DFT results

Q: What does rev-vdW-DF2 give for 3-hexyne adsorbed on bare RuO2(110) (coverage 0.85 per nm², intact)?
A: The shortest adsorbate–surface C–O distance is 1.35 Å.